DFT results

FePd₂PtNi₄ (space group Pmmm) / PBEsol / net magnetic moment μ 0.8 Bohr magnetons per atom
VHf₂SeS₅ (space group Cm), at 2 GPa / rVV10 / mean atomic volume 21 Å^3/atom
HfMo₃C₂N₂ (space group R3̄m) / r2SCAN / mean density of states in a window of roughly ±0.2 eV centred on E_F 0.652 states/eV per atom
lithium hexafluoromolybdate(IV) (space group P312) / SCAN (remark: doubtful: it includes the strain energy of another functional's geometry) / formation enthalpy -2.9 eV/atom
SnIrF₆ (space group R3̄) / r2SCAN / mean atomic volume 14 Å^3/atom
PbBiPO₆ (space group P312) / WC / calculated minimum direct band gap 1.218 eV
Zn₈S₃O₂SeTe₂ (space group Pmm2) / PBEsol / optical reflectivity at a wavelength of 589 nm 20.52 % / refractive index at 589 nm 2.643 / extinction coefficient at 589 nm 0.172 / refractive index at 193 nm 1.931 / extinction coefficient at 193 nm 2.183
15R-ZnS (space group R3m), +1.5% uniaxial strain along [0001] / HSE06 / calculated minimum direct band gap 3.257 eV / hole eff. mass (directional harmonic avg.) 0.478 mₑ / E_strained − E_unstrained 1.515 meV per atom / applied uniaxial stress (σ > 0 for tension) 1.646 GPa [measured: unstrained ZnS (phase not stated): hole mass = 0.57 m_e (average weighted mass); unstrained ZnS (sphalerite, F-43m): band gap = 3.7 eV (0 K)]
Rh4CoAl5 (space group P4/mmm) / PBEsol / mean atomic volume 13 Å^3/atom
Cu₂CrGeSe₄ (space group Pmn2₁) / GAM (remark: doubtful: it includes the strain energy of another functional's geometry) / formation enthalpy -0.1 eV/atom
ZrSnPt2Se8 (space group P1) / rev-vdW-DF2 / mean atomic volume 24 Å^3/atom
TiBi (space group Pm3̄m) / HSE06 (remark: doubtful: it includes the strain energy of another functional's geometry) / formation enthalpy 0.1 eV/atom
Eu₄MgIn₃ (space group R3̄m) / PBEsol / elastic stiffness c13 11.06 GPa / elastic stiffness c33 87.21 GPa / elastic stiffness c44 16.54 GPa / highest spin magnetic moment among all atomic sites 6.854 μ_B / VRH Poisson's ratio 0.276 / longitudinal sound velocity v_l (polycrystalline) 2.973 km s⁻¹
LuPdAl (space group Pnma), +1.5% uniaxial strain along [001] / r2SCAN / mean density of states in a window of roughly ±0.4 eV centred on E_F 0.430 states/eV per atom / E_strained − E_unstrained 1.033 meV per atom / applied uniaxial stress (σ > 0 for tension) 1.156 GPa
Ag₇Al (space group Fmmm), +1.5% shear strain between [010] and [100] / r2SCAN+SOC / mean density of states in a window of roughly ±0.2 eV centred on E_F 0.272 states/eV per atom / E_strained − E_unstrained 0.599 meV per atom / shear component of the stress tensor 0.768 GPa
LaAgS (space group P4/nmm) / HSEsol / calculated band gap E_g 0.0 eV